Calculated properties

Calculations on FeCu$_3$Si$_6$N$_6$ (P-31m, trigonal) with LDA yield a density of states within about 0.4 eV of the Fermi level of 0.692 states/eV per atom. Calculations on NaAlP$_2$Se$_6$ (C2, monoclinic) with HSE06+D3 yield a computed band gap of 2.95 eV. With r2SCAN, we obtain for Li$_6$TePo$_2$ (Immm, orthorhombic) a mean electronic relative permittivity of 5.026 and a long-wavelength refractive index (mean over directions) of 2.242. Calculations on In$_2$Al$_2$AsBi$_3$ (P3m1, trigonal) (constrained to the In$_2$Al$_2$AsSb$_3$ lattice) with PET-MAD-S 1.6+D3(BJ) (machine-learned potential) (remark: without LO-TO splitting) yield a highest zone-center phonon of 376 cm-1. Calculations on ordered Si$_{0.5}$Sn$_{0.5}$ (P6$_3$mc, hexagonal) (under biaxial strain of -1% in the (0001) plane) with rMGGAC (remark: doubtful: the run may have ended in a false, metastable or unconverged electronic or spin state) yield a computed smallest direct gap of 1.508 eV. With r2SCAN, we obtain for CaAgRhH$_6$ (F-43m, cubic) (uniaxially strained by -1.5% along [001]) a volume of 9.5 Å³/atom. With PBEsol, we obtain for MgScZr$_2$ (P4mm, tetragonal) a volume of 22.4 Å³/atom. With PBEsol, we obtain for Pb$_5$SSe$_3$Te (I4mm, tetragonal) (-2.25% axial strain along [001] at fixed cross-section) a lowest optical phonon at the zone centre (negative if imaginary) of -35.46 cm⁻¹.